[HSE06] ZrTi6Sn4 (space group R-3m, No. 166), neutral V_{Sn} (10-fold site), 33-atom host supercell: density of states within about 0.4 eV of the Fermi level = 0.701 states/eV per atom
[r2SCAN] CaSc2In9 (space group P4/mmm, No. 123), neutral Sc_{i}, 24-atom host supercell: density of states within about 0.4 eV of the Fermi level = 0.454 states/eV per atom
[HSE06] TiMo2NbTe4Se4 (space group Pm, No. 6): density of states within about 0.4 eV of the Fermi level = 0.392 states/eV per atom
[r2SCAN] Sr2ZnGa4Al3 (space group P-4m2, No. 115), neutral V_{Sr}, 30-atom host supercell: density of states within about 0.4 eV of the Fermi level = 0.301 states/eV per atom
[LDA] MoVPt2Se8 (space group P2, No. 3): density of states within about 0.4 eV of the Fermi level = 0.439 states/eV per atom, spin polarisation near the Fermi level = -3.13 %, largest spin moment on one atom = 0.360 μB
[PBEsol] Ir3Si (space group I4/mcm, No. 140), Hf_{Ir} (13-fold site), substitution level 1/24: density of states within about 0.4 eV of the Fermi level = 0.571 states/eV per atom
[rSCAN] Co2AlSi2 (space group P-3m1): density of states within about 0.4 eV of the Fermi level = 0.322 states/eV per atom
[SOGGA] Nb14RuPt (space group Cmmm, No. 65): density of states within about 0.4 eV of the Fermi level = 0.962 states/eV per atom